Calculations on CsAu2P [I41/amd] with SOGGA11 (remark: doubtful) yield a hole eff. mass (directional harmonic avg.) of 0.736 mₑ.
Calculations on cubic potassium hexachlorostannate (biaxially strained by -2% in the (001) plane) with r2SCAN meta-GGA yield a strain energy E<sub>s</sub> of 2.291 meV/atom and an average of the two in-plane principal stresses (tension taken as positive) of -0.581 GPa.